Calculated properties

ErZrSb in I4/mmm; r2SCAN; imaginary dielectric function ε2 (interband only) at 3 eV: 12; imaginary dielectric function ε2 (interband only) at 5 eV: 10
cubic FeHfMnNb in F4̄3m; r2SCAN; imaginary dielectric function ε2 (interband only) at 3 eV: 27; imaginary dielectric function ε2 (interband only) at 5 eV: 11